At the ωB97M-V/SMD//B3LYP-D4 level, the second transition state in the aqueous cleavage of the Ge-Ge bond of Ge(OH)3-GeH3 (a cluster model of germanium) by HF2⁻ with NH4⁺ (3 further explicit waters, etchant at 1 mol/L, its parts already together, associative path; at this point: Ge-Ge breaks) shows a Wiberg bond index (WBI) for the Ge-Ge bond to the departing group of 0.08, an intrinsic atomic orbital partial charge on the central germanium atom of 1.82 e and an IAO atomic charge on the departing Ge atom of -0.39 e.